Crystal	Space group	System	Method	Remark	Result
Re	P6₃/mmc	substitutional Mg (MgRe)	optB86b-vdW on r2SCAN geometries	not checked against measurements	dissolution energy of Mg, referenced to bulk Mg 1.51 eV
amorphous Zr₂Al₂O₇ with one added Co atom	-	net charge +2, Fermi energy at midgap, cell average over ground-state sites	PBEsol on r2SCAN geometries	not checked against measurements; a learned potential made the glass; an electronic state is unsure	dissolution energy relative to bulk Co 1.61 eV; solution energy (atomic Co reference) -4.21 eV
NbB₂	P6/mmm	V_B–Cl complex, Cl coordination: 1 B, vacancy E_f included, Cl ref.: HCl with H₂ evolved, B ref.: pure element	r2SCAN	not checked against measurements; the real crystal is probably full of vacancies, unlike this ideal one	solution energy without ZPE correction 9.07 eV; dissolution energy including zero-point vibrational energy 9.07 eV
AlV₂C	P6₃/mmc	chlorine trapped by the vanadium vacancy, Cl adjacent to 3 V, after one lattice Al hops into the V vacancy, counting the cost of creating the vacancy, HCl as Cl source with H₂ evolved, pure V as sink for the removed atom	PBEsol on rescaled r2SCAN geometries	not checked against measurements	solution energy without ZPE correction 3.98 eV; ΔE_sol (with r2SCAN ZPE correction) 3.98 eV
Al₃Ti	I4/mmm	V_Ti–I complex, I coordinated by 3 Ti and 9 Al, one Al displaced from its site onto the Ti sublattice, vacancy formation energy included, I referenced to I2 gas and removed Ti to elemental Ti	RPBE on rescaled r2SCAN geometries	not checked against measurements	solution energy without ZPE correction 4.58 eV; ΔE_sol (with r2SCAN ZPE correction) 4.60 eV
TaN	P-6m2	interstitial Cl, most stable site, Cl takes a site of N and pushes that atom out, Cl next to 6 Ta and 4 N, host N displaced off the lattice sites, Cl taken from Cl2 gas	r2SCAN	not checked against measurements; the small cell strains the interstitial, raising its energy	solution energy without ZPE correction 9.14 eV; dissolution energy including zero-point vibrational energy 9.20 eV
amorphous SiOₓ (x = 1.75) containing one interstitial Ni atom	-	net charge -1, Fermi energy at midgap, cell average over ground-state sites	PBEsol on r2SCAN geometries	not checked against measurements; the glass is a bond-switching model	dissolution energy relative to bulk Ni 3.40 eV; solution energy (atomic Ni reference) -2.06 eV
a-TiSi₂O₆	-	one Ar atom, lowest-energy interstitial site of one cell, centre 2.72 Å from the nearest pristine host atom, shortest contact with the host Ar···O 2.95 Å	r2SCAN+rVV10	not checked against measurements; a learned potential made the glass; bonds of the glass change; counted from a lower form of the glass	solution energy E_sol (gas-phase reference, negative = bound) -0.04 eV; ZPE term in the dissolution energy 0.02 eV
Ti	P63/mmc	Os on Ti's site	r2SCAN	not checked against measurements	dissolution energy of Os, referenced to bulk Os -0.46 eV
amorphous Ge₂As₃Se₅ with one added Mo atom	-	net charge +1, Fermi energy at midgap, cell average over ground-state sites	r2SCAN+rVV10 on r2SCAN geometries	not checked against measurements; a learned potential made the glass; the guest binds to a flaw of the glass in some cells	dissolution energy relative to bulk Mo 0.68 eV; solution energy (atomic Mo reference) -5.31 eV
amorphous HfO₂ with one added Ag atom	-	q = 0, average of the lowest-energy sites of the cells	r2SCAN	not checked against measurements; a learned potential made the glass; an electronic state is unsure; the glass settled further in some cells	dissolution energy relative to bulk Ag 2.44 eV; solution energy (atomic Ag reference) -0.43 eV
amorphous SiOₓ with x = 1.5 (modelled as Si44O66)	-	one N2 molecule, at one cell's lowest site, centred 3.02 Å from the nearest atom of the undisturbed glass, closest contact N to O 2.94 Å	PBE0-D3(BJ) on r2SCAN+rVV10 geometries	not checked against measurements; the glass is a bond-switching model	solution energy E_sol (gas-phase reference, negative = bound) -0.22 eV
amorphous Ni₅₀Zr₅₀ with one added Bi atom	-	largest-void insertion with ionic relaxation, mean of the per-site values	RPBE on r2SCAN geometries	not checked against measurements; a learned potential made the glass	dissolution energy relative to bulk Bi 0.48 eV; saddle-point solution energy of the lowest-barrier hop vs. bulk Bi 1.63 eV
Al₃Nb	I4/mmm	V_Nb–P complex, P coordinated by 8 Al, vacancy formation energy included, P referenced to P2 gas and removed Nb to elemental Nb	RPBE on rescaled r2SCAN geometries	not checked against measurements	solution energy without ZPE correction 1.99 eV; ΔE_sol (with r2SCAN ZPE correction) 2.02 eV
an extra Si atom in amorphous Ru80P20	-	relaxed from the largest voids, mean over sites	RPBE on r2SCAN geometries	not checked against measurements; a learned potential made the glass	dissolution energy relative to bulk Si -0.60 eV
NbSi₂	P6₂22	substitutional Mo impurity at the Nb site (MoNb)	RPBE on r2SCAN geometries	not checked against measurements	defect formation energy of dissolved Mo, chemical potentials fixed by bulk Mo and bulk Nb 0.38 eV
amorphous Ta₅₀Si₂₀N₃₀ with one added K atom	-	largest-void insertion with ionic relaxation, mean of the per-site values	r2SCAN	not checked against measurements; a learned potential made the glass	dissolution energy relative to bulk K 3.06 eV
AlSc	Pm3̄m	substitutional Cu impurity at the Al site (CuAl)	PBEsol on r2SCAN geometries	not checked against measurements	defect formation energy of dissolved Cu, chemical potentials fixed by bulk Cu and bulk Al 0.44 eV
AlTiN₂	I4₁/amd	B interstitial defect (Bᵢ), most favorable B site, 3 N + 1 Al coordination, μ_B = μ(α-rhombohedral B)	RPBE on rescaled r2SCAN geometries	not checked against measurements	solution energy without ZPE correction 5.08 eV
a-La₂Si₂O₇	-	one H2 molecule, lowest-energy interstitial site of one cell, centre 2.39 Å from the nearest pristine host atom, shortest contact with the host H···O 2.21 Å	r2SCAN+rVV10	not checked against measurements; a learned potential made the glass	solution energy E_sol (gas-phase reference, negative = bound) 0.08 eV; ZPE term in the dissolution energy 0.13 eV
AlRh	Pm3̄m	substitutional Cd impurity at the Al site (CdAl)	RPBE on r2SCAN geometries	not checked against measurements	defect formation energy of dissolved Cd, chemical potentials fixed by bulk Cd and bulk Al 2.03 eV
ZrN	Fm3̄m	vanadium interstitial defect	PBEsol on r2SCAN geometries	not checked against measurements	dissolution energy of V, referenced to bulk V 7.69 eV
AuAl2	Fm-3m	Rh on Al's site, rich limits set by the pure elements or spontaneous vacancies, ignoring other compounds	optB86b-vdW on r2SCAN geometries	not checked against measurements	dissolution energy of Rh from bulk Rh (Au-rich) 0.40 eV; dissolution energy of Rh from bulk Rh (Al-rich) 1.06 eV
TiC	Fm-3m	interstitial F, most stable site, F takes a site of C and pushes that atom out, F next to 6 Ti and 1 C, host C displaced off the lattice sites, F taken from F2 gas	RPBE on rescaled r2SCAN geometries	not checked against measurements	solution energy without ZPE correction -0.57 eV; ΔE_sol (with r2SCAN ZPE correction) -0.54 eV